Computed values

α-cristobalite SiO2(101) with 4.9 single silanols per nm², band of the antisymmetric Si-N stretch of N bonded to two C and Si (mixed with the symmetric N-C stretch of CH3 bonded to N; one mode per cell) at the reacting site after the step O-SiMe3* + SiH(NMe2)3 → O-SiH(NMe2)2* + SiMe3(NMe2) (earlier: SiMe3(NMe2) binds at O-H and loses NMe2 as HNMe2), 1.6 nm² cell by r²SCAN+rVV10 (remark: the product may have lower forms) => average length of the stretching bonds 1.718 Å, Cartesian spring constant between the bonded atoms along the internuclear axis 21.4 eV/Å²
InGaZnO₄ (amorphous, surface OH: 6.9 nm⁻²), band of the C-C stretch of CH3 bonded to C (mixed with the skeletal bend at SiH2 bonded to N and O; bend of OH bonded to Ga and In; the 4th highest in wavenumber of 4 such; one mode per cell) at the reacting site before the step O-SiH2(NHtBu)* + H2O → O-SiH2(OH)* + tBuNH2 (earlier: SiH2(NHtBu)2 binds at O-H and loses NHtBu as tBuNH2), 1.2 nm² cell by r²SCAN+rVV10 (remark: one small patch, and a learned potential made the glass) => average length of the stretching bonds 1.529 Å, Cartesian spring constant between the bonded atoms along the internuclear axis 16.7 eV/Å², relative weight of the specified vibration in the band 25 %
(0001) surface of β-Si₃N₄ bearing 6.0 NH₂ and 6.0 NH per square nanometer, band of the symmetric N-H stretch of weakly hydrogen-bonded NH2 bonded to Hf and Si (one mode per cell) at the reacting site after the step N-Hf(NH2)(NEtMe)2* + NH3 → N-Hf(NH2)2(NEtMe)* + HNEtMe (earlier: Hf(NEtMe)4 binds at N-H and loses NEtMe as HNEtMe, then NH3 replaces the grafted group's NEtMe with NH2, releasing HNEtMe), 1.5 nm² cell by r²SCAN+rVV10 (remark: the product may have lower forms) => average length of the stretching bonds 1.017 Å, Cartesian spring constant between the bonded atoms along the internuclear axis 40.1 eV/Å², hydrogen-to-nitrogen distance in the hydrogen bond 2.60 Å
surface-hydroxylated α-Al₂O₃(0001) with bridge-bonded OH at an areal density of 15.3 nm⁻², band of the antisymmetric Al-O stretch of O bonded to two Al and Hf (mixed with the skeletal bend at Hf bonded to Cl and three O; 3 modes per cell) at the reacting site after the step O-H* + (O)2HfCl2* → (O)3HfCl* + HCl (earlier: HfCl4 binds at O-H and loses Cl as HCl, then the grafted group loses Cl as HCl to another O-H), 1.4 nm² cell by r²SCAN+rVV10 (remark: the product may have lower forms) => average length of the stretching bonds 1.820 Å, Cartesian spring constant between the bonded atoms along the internuclear axis 8.8 eV/Å²
bare ruthenium (0001) substrate, band of the symmetric C-H stretch of CH3 bonded to Al (one mode per cell) at the reacting site before the step AlMe2* → AlMe* + Me* (earlier: AlMe3 monomer dissociates at its bond to Me), 1.0 nm² cell by GGA-PBEsol (remark: one Me had left the Al atom beforehand, which the equation doesn't show; other bonds also changed, which the equation doesn't show) => average length of the stretching bonds 1.103 Å
zinc-blende ZnS(110), with one H2S for each top Zn, a third of them split into SH and H, band of the less bonded S-H stretch of hydrogen-bonded SH2 bonded to Zn (one mode per cell) at the reacting site before the step S-H* + HfCl4 → S-HfCl3* + HCl, 1.2 nm² cell by GGA-PBEsol => average length of the stretching bonds 1.393 Å
Si(100)-(2×1):H with one H bonded to each Si of every dimer, band of the C-C stretch of CH3 bonded to C (mixed with the N-C stretch of CH2 bonded to C and N; the 3rd highest in wavenumber of 3 such; 2 modes per cell) at the reacting site after the step Si-H* + Hf(NEtMe)4 → Si-Hf(NEtMe)3* + HNEtMe, 1.2 nm² cell by GGA-PBEsol (remark: the product may have lower forms) => average length of the stretching bonds 1.524 Å
hydroxylated monoclinic HfO2(-111), with 2.3 terminal OH and 2.3 bridging OH per nm², band of the O-H stretch of hydrogen-bonded OH bonded to two Hf (the lower in wavenumber of 2 such; one mode per cell) at the reacting site after the step O-H* + SiCl4 → O-SiCl3* + HCl, 1.3 nm² cell by r²SCAN+rVV10 (remark: the product may have lower forms) => average length of the stretching bonds 0.990 Å, Cartesian spring constant between the bonded atoms along the internuclear axis 36.5 eV/Å², hydrogen-to-oxygen distance in the hydrogen bond 1.78 Å